DFT results

We ran LDA on r2SCAN+rVV10 geometries on an isolated slab with 6 metal-atom layers built from bulk P42/nmc HfO₂ in the (101) orientation (hkl for a 3.6 × 3.6 × 5.2 Å cell, adsorbate-free, 2 Hf → In substitution + 1 O vacancy per 45 Å² cell, In in cation layer 1 from the surface) (remark: the same calculation in r2SCAN+rVV10 missed its lab check; includes the doped film's leaving its phase; the doped film is only metastable with the dopants in the middle; includes a rearrangement of a face with the dopants in the middle) and found that its ΔE_seg(In) relative to the middle of the film, < 0 if favorable is -0.978 eV per In.
When an isolated TiO₂(101) slab of 6 cation layers cleaved from bulk anatase (I41/amd) (2x1 cell, bare film, In-doped at 2 Ti sites with 1 O vacancy, cell area 39 Å², dopants in the 2nd cation layer) is calculated with LDA on r2SCAN+rVV10 geometries (remark: the same calculation in r2SCAN+rVV10 missed its lab check), the ΔE_seg(In) relative to the middle of the film, < 0 if favorable is 0.007 eV per In.